DFT results

- otherwise H-covered diamond(001)-2×1, reaction NH2* → NH* + H* (decomposition of an adsorbed fragment; the group's H moves to a surface C atom that is bonded to its site) at the two atoms of one dimer (C-NH2 and bare C), 1.01 nm² cell: ωB97M-V//r2SCAN+rVV10 (remark: not checked against measurements) reaction energy -0.31 eV
- reaction Si2Cl6* → 2 SiCl3* on Si-terminated C54-TiSi2(111) precovered with 3.3 (Cp) per nm², lateral cell area: 1.82 nm²: harmonic transition-state theory on rev-vdW-DF2 (remark: this method missed its lab check on clean surfaces' barriers; only an estimate, as no saddle converged; may be too fast, as any rise to the separated fragments isn't counted) log10 of the forward rate constant in s⁻¹ (200 °C) -9.1, log10 of the forward rate constant in s⁻¹ (300 °C) -4.9, log10 of the forward rate constant in s⁻¹ (400 °C) -2.0, log10 of the reaction probability per collision from the gas (300 °C, if the layer doesn't block it) -17.4
- 4H-SiC (space group P6₃mc) in which S replaces 2.78% of the Si atoms (1.3×10²¹ cm⁻³), periodic dopant array (neutral), hexagonal site, first shell 4 C, lattice not relaxed for doping (undoped r2SCAN), Cs point group at the site, without SOC: r²SCAN (remark: not checked against measurements; another form is close in energy, and other methods may prefer it; the conduction band edge is ill-defined) shift on doping of the lowest level into which the conduction band edge splits -1.306 eV, spectral weight of the lowest level into which the conduction band edge splits 12 %, shift on doping of the second-lowest level into which the conduction band edge splits 0.004 eV, spectral weight of the second-lowest level into which the conduction band edge splits 64 %, shift on doping of the third-lowest level into which the conduction band edge splits 0.537 eV, spectral weight of the third-lowest level into which the conduction band edge splits 18 %
- substitutional F at the O site in a-InGaZnO with In:Ga:Zn = 3:2:1, at an O site with original Ga–O bonds of 1.88 and 1.89 Å and In–O bonds of 2.25 and 2.29 Å: DD-PBE0 (remark: a learned potential made the glass; not checked against measurements; one site in one model) Fermi level, counted upwards from the conduction band minimum, at which the ion takes two electrons and parts into a neutral O vacancy and a distant ion (charge +1) 0.31 eV
- monoclinic ZrO2 (space group P2_1/c, monoclinic), Y(Zr) center, charge 0, spin 1/2, about C1 symmetry, nucleus: O with 3 Zr at 2.05 to 2.17 Å, 2.77 Å from the atom with the most spin: HSE (remark: a lower, rearranged state exists) net p spin on the atom (in its PAW sphere) 0.051 electrons
- NbC (space group Fm-3m), interstitial Rh: optB86b-vdW on r2SCAN geometries (remark: not checked against measurements) solution energy (against bulk Rh) 6.94 eV
- Al7BN8 (space group Cm, monoclinic), Pd(B) center, alloy with an ordered atomic arrangement: DD-RSH-CAM distance from the Pd atom to its nearest neighbour, N (charge -1) 2.16 Å, displacement of the Pd atom from the lattice site (charge -1) 0.17 Å, distance from the Pd atom to its nearest neighbour, N (charge -2) 2.19 Å, displacement of the Pd atom from the lattice site (charge -2) 0.19 Å, distance from the Pd atom to its nearest neighbour, N (charge -3) 2.30 Å, displacement of the Pd atom from the lattice site (charge -3) 0.31 Å
- CdS (space group F-43m, cubic), under (111)[1-10] shear, all other stress components relaxed: RPBE (remark: not checked against measurements) engineering shear strain at the peak stress 35 %